Compound	Space group	Case	Functional	Remark	Result	experiment
Ru6RhAl7	P4/mmm	nickel replacing ruthenium (NiRu) (site 3 of 3), 16.7% Ni doping	PBEsol	-	density of states within about 0.4 eV of the Fermi level 0.608 states/eV per atom	-
Rh2Pt4In3Sn5	Pm	-	PBEsol	-	density of states within about 0.4 eV of the Fermi level 0.376 states/eV per atom; energy of mixing from RhPt2Sn4 and RhPt2In4 in the R-3m structure -27.02 meV/atom	-
YCo3Ga2	P6/mmm	neutral interstitial gallium (Ga_i), 36-site supercell, all Δμ = 0 relative to the elemental phases	r2SCAN	doubtful	formation energy 1.12 eV	-
diarsenic tritelluride (As2Te3)	-	chlorine replacing tellurium (ClTe) (3-fold site) in a sheet, 16.7% Cl doping	LDA	doubtful	net spin moment of the cell 0.494 μB; largest spin moment on one atom 0.075 μB	-
Hf3PTe3(010) surface	P21/m	5.7-Å-thick slab	r2SCAN+SOC	-	density of states within about 0.2 eV of the Fermi level 0.362 states/eV per atom	-
Pd2AuZn6	P-62m	-	BLYP	-	density of states within about 0.4 eV of the Fermi level 0.328 states/eV per atom	-
zinc metasilicate (ZnSiO3)	Ibam	tin replacing silicon (SnSi), 8.33% Sn doping	PBEsol	-	lattice constant a 9.403 Å; lattice constant b 10.96 Å; lattice constant c 5.547 Å; mean distance from the doped site to its 4 nearest neighbours 1.917 Å; change in volume per atom 2.040 %	-
Ga2Al2BP5	Cm	-	WC	-	computed band gap 0.98 eV	-
TiAg3Zn12	P4/mmm	neutral titanium on the zinc site (TiZn) (site 5 of 5), 32-atom supercell	PBEsol	-	density of states within about 0.4 eV of the Fermi level 0.398 states/eV per atom	-
TaNbRu4Rh2	P4/mmm	tungsten replacing niobium (WNb), 1 out of 4	optPBE-vdW	-	density of states within about 0.4 eV of the Fermi level 0.930 states/eV per atom	-
In3AsS3(010) surface	Cm	4.0-Å-thick slab	HSE06	-	computed smallest direct gap 2.340 eV	-
MnCo2Ni12	C2/m	-	vdW-DF2	-	volume 11.9 Å³ per atom	-
TiRhAs	F-43m	(110) surface, 8.2 Å film	PBEsol	-	ionization energy 4.22 eV	-
AuAgIn(110) surface	I4mm	7.6-Å-thick slab	MACE-MPA-0 (machine-learned potential)	-	surface energy 0.42 J/m²	-
CrPd5Au6	Immm	-	PBEsol	not the ground state	lowest optical phonon at the zone centre (negative if imaginary) 72.37 cm⁻¹	-
PtNi3O6	R3	neutral oxygen vacancy (VO) (site 2 of 2), 40-atom supercell	PBEsol	-	net spin moment of the cell 0.000 μB; largest spin moment on one atom 1.203 μB	-
Ba2CaFeO6	Fm-3m	-	HSE06	-	magnetic moment 0.40 μB per atom	-
Nb2W(001) surface	I4/mmm	9.7-Å-thick slab	HSE03	-	density of states within about 0.2 eV of the Fermi level 0.967 states/eV per atom	-
NaC	Immm	(010) surface, 8.1 Å film	r2SCAN	-	ionization energy 5.35 eV	-
wurtzite InN	P63mc	(10-10) surface, 6.1 Å film	HSE06	-	electron affinity 4.39 eV	InN (P63mc): electron affinity 5.8 eV
Sr3VSi2O8	P-3m1	neutral Si vacancy, 42-atom cell	PBEsol	-	computed gap between filled and empty levels 0.000 eV	-
IrGe4	P3121	scandium replacing iridium (ScIr), 16.7% Sc doping	HSEsol	-	density of states within about 0.4 eV of the Fermi level 0.240 states/eV per atom	-
Ru2SbAsS2	P21	-	r2SCAN	-	hole mass (harmonic mean over directions) 0.946 m_e; energy of mixing from RuAsS and RuSbS in the P21 structure 7.815 meV/atom	-
rhombohedral barium metatitanate	-	calcium replacing barium (CaBa), 1 out of 9	HSE06	-	computed widest gap near the Fermi level 4.057 eV; computed gap between filled and empty levels 4.057 eV	BaTiO3 (perovskite): band gap 3.2 eV (approximate, undoped)